At the r²SCAN level, the (001) surface of CoZnGa (P4/nmm) shows a work function of 3.65 eV.
According to r²SCAN, the (103) surface plane of Au2Mg (I4/mmm) has a work function of 4.39 eV.
According to r²SCAN, the (101) surface plane of Au2CaGe2 (I4/mmm) has a work function of 3.53 eV.
At the r²SCAN level, the (110) surface plane of WTaK2O6 (Fm-3m) shows a work function of 3.64 eV.
According to r²SCAN, the (131) surface plane of AlCo2B2 (Cmmm) has a work function of 4.84 eV.
At the r²SCAN level, the (301) surface plane of Co8Re (I4/mmm) shows a work function of 5.07 eV.
According to r²SCAN, the (10-11) surface plane of Al7CuZr4 (R-3m) has a work function of 4.03 eV.
At the r²SCAN level, the (013) surface plane of Nb2N3 (Fddd) shows a work function of 3.93 eV.
At the r²SCAN level, the (001) surface plane of Bi2Pd5Hf (I4/mmm) shows a work function of 4.09 eV.
According to r²SCAN, the (111) surface plane of NbTaHfScC4 (P2/m) has a work function of 3.70 eV.
At the r²SCAN level, the (100) surface plane of Ru2AcGe2 (P4/nmm) shows a work function of 3.76 eV.
According to r2SCAN+rVV10, the (01-12) surface of Ra6AgS5 (P-3m1) has a work function of 2.24 eV.
According to r²SCAN, the (101) surface plane of IrRh5Se8 (P2/m) has a work function of 5.04 eV.
According to r²SCAN, the (201) surface of Zr4BN (C2/m) has a work function of 3.79 eV.
According to r²SCAN, the (02-21) surface plane of Ni4La3 (R-3) (without spin polarization) has a work function of 2.43 eV.
At the r²SCAN level, the (115) surface plane of Pt11Mg5Ge2 (P4/mmm) shows a work function of 4.79 eV.
According to r²SCAN, the (100) surface of Mo3Ru (Pm-3n) has a work function of 4.45 eV.
At the r²SCAN level, the (101) surface plane of Tc4NbTi3 (I4/mmm) shows a work function of 4.05 eV.
According to r²SCAN, the (10-17) surface of Mg2Ni3Cu (R-3m) (no spin) has a work function of 3.94 eV.
At the r²SCAN level, the (120) surface plane of Os5Ti3Ge2 (I4/m) shows a work function of 4.62 eV.
According to GGA-PBEsol, the (10-13) surface plane of Tc2Mo2C3 (P63/mmc) has a work function of 4.52 eV.
At the r²SCAN level, the (101) surface plane of Ir3LiGe2 (Pnma) shows a work function of 4.06 eV.
At the r²SCAN level, the (100) surface plane of Zn2PtNi5 (I4/mmm) shows a work function of 4.53 eV.
According to r²SCAN, the (112) surface of Ba2YCu3O7 (Pmmm) has a work function of 4.29 eV. In the lab, Ba2YCu3O7 (Pmmm) shows a work function of 6.1 eV (approximate).
At the GGA-PBEsol level, the (210) surface plane of Ga6CoBa (P4/mmm) (without spin polarization) shows a work function of 3.56 eV.
According to r2SCAN+rVV10, the (210) surface of pyrite-type PtBi2 (Pa-3) has a work function of 4.41 eV.
At the r²SCAN level, the (22-1) surface plane of Al10Sr3Si2 (C2/m) shows a work function of 3.78 eV.
According to r²SCAN, the (0001) surface plane of TaZr2NaC2S2 (R-3m) has a work function of 1.88 eV.
At the r²SCAN level, the (211) surface plane of A15 OsMo3 shows a work function of 4.41 eV.
According to r²SCAN, the (011) surface plane of MoHfN3 (Cmcm) has a work function of 4.83 eV.
According to r²SCAN, the (0001) surface plane of PtZrB (P-3m1) has a work function of 4.39 eV.
According to r²SCAN, the (112) surface plane of Bi2NiSm5 (I4/mcm) has a work function of 3.24 eV.